First-principles data

r2SCAN+rVV10 run on In2BiSe in #166 finished: net spin moment = 0.0 Bohr magnetons per atom
r2SCAN+rVV10 run on HfRh4In3 in I4/mmm finished: net spin moment = 0.0 Bohr magnetons per atom
r2SCAN+rVV10 run on MnAl2Si in #136 finished: net spin moment = 0.0 Bohr magnetons per atom
DFT-r2SCAN run on Cu24CoSn4W3S32 in #121 finished: net spin moment = 0.0 Bohr magnetons per atom
r2SCAN+rVV10 run on ZnIn2S4 in P63mc finished: net spin moment = 0.0 Bohr magnetons per atom
r2SCAN+rVV10 run on Ba3PdSb2 in Pnma finished: net spin moment = 0.0 Bohr magnetons per atom
DFT-HSE06 run on beta-NiC2O4 finished: net spin moment = 0.0 Bohr magnetons per atom
r2SCAN+U+rVV10 run on LiNi3O4 in #12 finished: net spin moment = 0.1 Bohr magnetons per atom
r2SCAN+rVV10 run on PbFCl-type PrOCl in #129 (remark: 4f moments left out) finished: net spin moment = 0.0 Bohr magnetons per atom
DFT-r2SCAN run on Sn2O3 in #148 finished: net spin moment = 0.0 Bohr magnetons per atom
DFT-r2SCAN run on PdSO4 in #15 finished: net spin moment = 0.0 Bohr magnetons per atom
DFT-r2SCAN run on chalcopyrite MgGeAs2 finished: net spin moment = 0.0 Bohr magnetons per atom